With r2SCAN, we obtain for RhSbO4 in Cmmm (non-spin-polarized) a volume of 11.1 Å³/atom.